Simulation summary

r²SCAN gives Ta<sub>3</sub>Mo [Immm] an elastic modulus c<sub>11</sub> of 327 GPa, an elastic modulus c<sub>12</sub> of 169 GPa, an elastic modulus c<sub>13</sub> of 156 GPa, an elastic modulus c<sub>22</sub> of 306 GPa, an elastic modulus c<sub>23</sub> of 172 GPa and an elastic modulus c<sub>33</sub> of 336 GPa. r2SCAN+U+rVV10 gives Fr<sub>2</sub>CrBr<sub>4</sub> [I4/mmm] a partial DOS of Cr 3d states at E<sub>F</sub> per eV and Cr atom of 0.46 and a partial DOS of Br 4p states at E<sub>F</sub> per eV and Br atom of 0.047. r²SCAN gives Y<sub>2</sub>IrSn [P2<sub>1</sub>/m] a density of states at the Fermi energy of 0.40 per eV per atom. r²SCAN gives Sr4Au2N [I4/mmm] a number of 5d electrons per gold atom in filled states of 9.9, a centroid of the occupied Au 5d PDOS (E<sub>F</sub> = 0) of -4.44 eV, a number of 2p electrons per nitrogen atom in filled states of 4.9 and a centroid of the occupied N 2p PDOS (E<sub>F</sub> = 0) of -1.63 eV. r2SCAN+rVV10 predicts that Na<sub>2</sub>CaZrSe<sub>4</sub> [P2/m] has a CBM effective mass of 0.61 m₀. r2SCAN+rVV10 gives KNa<sub>2</sub>AgCl<sub>4</sub> [Cmcm] a number of 3p electrons per potassium atom in filled states of 6.0, a VBM-referenced center of mass of the occupied K 3p partial DOS of -12.09 eV, a number of 4d electrons per silver atom in filled states of 9.9, a VBM-referenced center of mass of the occupied Ag 4d partial DOS of -1.81 eV, a number of 3p electrons per chlorine atom in filled states of 5.7 and a VBM-referenced center of mass of the occupied Cl 3p partial DOS of -1.91 eV. r²SCAN predicts that Ca4SiSb [P4/mmm] has an absorption cross section per unit volume of a small sphere in water from 400 to 700 nm of 8.7 μm²/μm³ and an absorption cross section per unit volume of a small sphere in water from 700 to 1350 nm of 2.7 μm²/μm³. r²SCAN predicts that ordered Ta<sub>0.5</sub>Nb<sub>0.5</sub>GeAs [P4mm] has a G-modulus of 99.6 GPa, a Young's modulus of 246 GPa, a Poisson's ratio of 0.23, a calculated density of 9.28 g/cm³, an inverse volume compressibility of 153 GPa and an A^U of 0.19. r²SCAN predicts that FeRh<sub>6</sub>B<sub>3</sub> [Cm] has a mean Bader charge on iron atoms of 0.76 e, a mean Bader charge on rhodium atoms of -0.15 e and a mean Bader charge on boron atoms of 0.05 e. HSE predicts that Mn<sub>3</sub>Cr<sub>3</sub>O<sub>8</sub> [C2/m] has a theoretical energy gap of 2.49 eV. r²SCAN gives Ru5CuSi4 [P4/mmm] an interband ε<sub>2</sub> at 3 eV of 14 and an interband ε<sub>2</sub> at 5 eV of 8.5. r²SCAN gives MoRu4Al3 [P4/mmm] an interband ε<sub>2</sub> at 0.5 eV of 20, an interband ε<sub>2</sub> at 0.75 eV of 19, an interband ε<sub>2</sub> at 1 eV of 15, an interband ε<sub>2</sub> at 1.25 eV of 13, an interband ε<sub>2</sub> at 1.5 eV of 22 and an interband ε<sub>2</sub> at 2 eV of 26. HSE predicts that K<sub>2</sub>HgUCl<sub>6</sub> [R3] has a theoretical energy gap of 2.94 eV. r²SCAN predicts that La<sub>2</sub>In<sub>8</sub>Sn [P4/mmm] has a Drude plasma energy ħΩ_p of 4.32 eV, a root mean square (RMS) electron velocity on the Fermi surface of 6.32 ×10⁵ m/s, a bulk resistivity × electron mean free path of 18.3 ×10⁻¹⁶ Ω m², a lowest plasma frequency ω<sub>p</sub> of 4.31 eV, a ħω_p (max) of 4.33 eV and a ρλ along the most favorable axis of 17.5 ×10⁻¹⁶ Ω m². r2SCAN+rVV10 gives CaGeI4 [C2/m] a hole effective mass along the b axis of 0.77 m₀, an effective hole mass along a direction tilted 14° from the normal to the a–b plane of 1.0 m₀ and a m<sub>h</sub>* (14° from a) of 3.1 m₀. r2SCAN shifted to the HSE06 gap gives Cs<sub>4</sub>BiPa<sub>3</sub>O<sub>12</sub> [Im-3m] an absorption coefficient at 589 nm from direct transitions of 0.00 per μm and a photovoltaic efficiency limit of a 0.5 μm film from direct optical transitions of 10.3 %. r²SCAN gives Ni<sub>2</sub>GeP [Pnma] a formation energy of -0.38 eV per atom. r²SCAN gives TiTa<sub>2</sub>Si<sub>6</sub> [C222] an ε′(633 nm) of 16 and an ε″(633 nm) of 16. r²SCAN predicts that kesterite-type Cu<sub>2</sub>MgSnSe<sub>4</sub> has an effective mass of holes in the a–b plane of 0.92 m₀ and a hole effective mass along the c axis of 0.90 m₀. r2SCAN+U gives TlGaUCl<sub>6</sub> [P-31c] a CBM effective mass of 43.00 m₀. r2SCAN with spin–orbit coupling gives stannite Cu<sub>2</sub>ZnSnS<sub>4</sub> a r2SCAN gap with SOC of 0.32 eV. r2SCAN+U+rVV10 gives Li2CaMnCl8 [P-1] a hole eff. mass (7° from [110]) of 2.7 m₀, a hole eff. mass (2° from [1−10]) of 4.2 m₀ and an effective hole mass along a direction tilted 7° from the normal to the a–b plane of 20 m₀. r2SCAN+rVV10 gives C<sub>7</sub>H<sub>14</sub>CdN<sub>2</sub>O<sub>11</sub>P<sub>2</sub> [P-1] a formation energy of -0.93 eV per atom. r2SCAN+rVV10 predicts that Y3ZrSb5 [P63/mcm] has a mean Bader charge on yttrium atoms of 1.67 e, a mean Bader charge on zirconium atoms of 1.29 e and a mean Bader charge on antimony atoms of -1.26 e.